| formula | symmetry | case | functional | remark | substitution energy [eV] |
|---|---|---|---|---|---|
| CdI2-type zirconium(IV) telluride | - | Ca substituting for Zr, 1-in-9 replacement | r²SCAN | doubtful: it includes the strain energy of another functional's geometry | 0.50 |
| SrRh6As4 | P-6m2 | Si substituting for As (9-fold site), 1 in 12 | SevenNet-0 (machine-learned potential) | - | -0.96 |
| Sc2GeTe | R3m | Sb substituting for Te, 1 in 7 | LDA | doubtful: it includes the strain energy of another functional's geometry | 1.00 |
| Zr2PtPdAl2 | P-6m2 | Cu substituting for Pd, 1-in-6 replacement | HSE | doubtful | 1.25 |
| beta-niobium subcarbide | - | Hf substituting for Nb, 1-in-18 replacement | MS1 | doubtful: it includes the strain energy of another functional's geometry | 0.00 |
| Ba4CaAl5Sn | P-6m2 | Pb substituting for Sn, 1-in-4 replacement | HSE | - | 0.10 |
| thallium trichlorostannate (TlSnCl3) | R-3 | In substituting for Sn, 1-in-6 replacement | r2SCAN+rVV10 | doubtful: it includes the strain energy of another functional's geometry | 0.53 |
| Ga6P5Sb | Cm | Pb substituting for Ga (site 1 of 4), 1 in 18 | LDA | doubtful: it includes the strain energy of another functional's geometry | 1.46 |
| ScAg5 | P4/mmm | Li substituting for Ag (next to 9 Ag and 1 Sc), 1-in-20 replacement | HSE | doubtful: it includes the strain energy of another functional's geometry | -0.40 |
| Ag2Bi2O2SSe | P4mm | Te substituting for S, 1-in-4 replacement | r2SCAN+D3(BJ)-ATM | - | 0.71 |
| ZrTaCoSi2 | I-4m2 | Fe substituting for Co, 1-in-5 replacement | GGA-PBEsol | - | -0.01 |
| MoNi2Si2 | P4/mbm | As substituting for Si, 1-in-12 replacement | LDA | doubtful: it includes the strain energy of another functional's geometry | 1.25 |
| alpha-gallium(II) telluride | - | Sn substituting for Te (site 3 of 3), 1-in-18 replacement | MACE-MPA-0+D3(BJ) (machine-learned potential) | - | 1.28 |
| La5CSe4 | I4 | Te substituting for Se, 1-in-12 replacement | HSE | - | 1.04 |
| Ga5AlP5As | P3m1 | Sn substituting for P (site 1 of 5), 1-in-15 replacement | PET-OMAD-S (machine-learned potential) | - | 1.86 |
| Mn5Si3-type Y5Si3 | - | Ba substituting for Y (15-fold site), 1-in-20 replacement | PET-OMAD-S (machine-learned potential) | - | 1.65 |
| NaLiBe2P2 | P-3m1 | Ga substituting for Be, 1-in-8 replacement | GGA-PBEsol | - | 1.08 |
| LaIrPtGa2 | Cmme | Zn substituting for Ga (5-fold site), 1-in-12 replacement | optB88-vdW | doubtful: it includes the strain energy of another functional's geometry | 0.79 |
| Ag5Al7 | Pm | Cd substituting for Ag (site 1 of 4), 1 in 10 | r2SCAN+rVV10+SOC | - | 0.50 |
| InGa2AlP4 | P3m1 | Tl substituting for In, 1-in-4 replacement | optB88-vdW | doubtful: it includes the strain energy of another functional's geometry | 1.12 |
| Ti2Si3 | Fmmm | Zr substituting for Ti (11-fold site), 1-in-12 replacement | SevenNet-l3i5 (machine-learned potential) | - | -0.37 |
| InPO4 | I41/amd | Ge substituting for In, 1 in 6 | GGA-PBEsol | doubtful | 2.39 |
| Mg5PdZn2 | Fmmm | Au substituting for Pd, 1 in 8 | SevenNet-0 (machine-learned potential) | doubtful | -0.05 |
| Cu6GaO8 | I4/mmm | Co substituting for Cu, 1-in-12 replacement | r²SCAN | doubtful: the cells may be in different spin or electronic states, so their differences needn't come from the stated change | -1.49 |